Simulation summary

loss of F⁻ from MoF2(OH) on gas-phase electron attachment to leave neutral MoF(OH) / CCSD(T)//ωB97X-D3(BJ) (remark: not checked against measurements) / thermochemical threshold energy at 0 K: 2.13 eV
gas-phase ion-pair formation e⁻ + PEt2 → PEt⁻ + C2H5⁺ + e⁻ / ωB97M-V//ωB97X-D3(BJ) (remark: not checked against measurements) / thermochemical threshold energy at 0 K: 10.06 eV
gas-phase electron-impact dissociative ionization Zn(SiCl3)Cl + e⁻ → Cl⁺ + Zn(SiCl3) + 2e⁻ / ωB97M-V//ωB97X-D3(BJ) (remark: not checked against measurements) / thermochemical threshold energy at 0 K: 17.48 eV
gas-phase DI channel e⁻ + NbO(OH)3 → 2e⁻ + Nb(OH)3⁺ + O / r2SCAN-D4//ωB97X-D3(BJ) (remark: not checked against measurements) / thermochemical threshold energy at 0 K: 14.26 eV
ion-pair production in the gas phase (e + SO(OH) → S(OH)⁺ + O⁻ + e) / B2GP-PLYP-D3(BJ)//ωB97X-D3(BJ) (remark: not checked against measurements) / thermochemical threshold energy at 0 K: 12.85 eV
the gas-phase dissociative electron attachment e⁻ + Ir(iPr-amd)(CO) → Ir(iPr-amd)⁻ (rearranged) + CO, iPr-amd: N,N'-diisopropylacetamidinato / ωB97M-V//ωB97X-D3(BJ) (remark: not checked against measurements; far from the other functionals; includes a large, rough spin-orbit shift; a ground state's spin is unsure) / thermochemical threshold energy at 0 K: 2.23 eV
gas-phase electron-impact dissociative ionization BBrI + e⁻ → I⁺ + BBr + 2e⁻ / PBE0-D3(BJ)//ωB97X-D3(BJ) (remark: not checked against measurements) / thermochemical threshold energy at 0 K: 12.68 eV
gas-phase dissociative electron attachment e⁻ + Zr(MeCp)2Me(OMe) → Zr(MeCp)2Me⁻ + OCH3 / r2SCAN-D4//ωB97X-D3(BJ) (remark: not checked against measurements; a ground state's spin is unsure) / thermochemical threshold energy at 0 K: 3.97 eV
gas-phase DI channel e⁻ + MoF4(NH2) → 2e⁻ + MoF3(NH2)⁺ + F / ωB97M-V//ωB97X-D3(BJ) (remark: not checked against measurements) / thermochemical threshold energy at 0 K: 12.78 eV
gas-phase dissociative ionization e⁻ + (SiMeCl2)2 → SiMeCl2⁺ + SiMeCl2 + 2 e⁻, parent molecule: 1,1,2,2-tetrachloro-1,2-dimethyldisilane / ωB97M-V//ωB97X-D3(BJ) (remark: not checked against measurements) / thermochemical threshold energy at 0 K: 10.58 eV
gas-phase dissociative electron attachment e⁻ + ZnMe(hmds) → Zn(hmds)⁻ + CH3, hmds: bis(trimethylsilyl)amido / PBE0-D3(BJ)//ωB97X-D3(BJ) (remark: not checked against measurements) / thermochemical threshold energy at 0 K: 1.48 eV
loss of O⁻ from RuO3F2 on gas-phase electron attachment to leave neutral RuO2F2 / CCSD(T)//ωB97X-D3(BJ) (remark: not checked against measurements; some of this molecule's thresholds have a large triples correction) / thermochemical threshold energy at 0 K: 0.51 eV